First-principles data

Cu2CdGeSe2S2 (space group P1) was studied in vdW-DF-C09, where its mixing energy relative to Cu2CdGeSe4 and Cu2CdGeS4 in the I-4 structure equals -0.178 meV/atom.